Formula, Space group, System, Functional, Calculated band gap [eV]
MgB2GeN4, I-42m, at p = 8 GPa, DFT-HSE06, 4.5